Simulation summary

Compound & System & Method & Remark & Energy relative to 0.75 perovskite SrTiO3 + 0.25 perovskite LaAlO3 [meV per formula unit] \\
\hline
a (110) superlattice of perovskite SrTiO3 and LaAlO3 & 3 and 1 cation planes in turn, stress-free & HSE06 on r²SCAN+rVV10 geometries & not checked against measurements & 41.7 \\